W(110)/Li3PO4(010) (lithiophosphate type) interface; r²SCAN+rVV10; interfacial separation 2.42 angstrom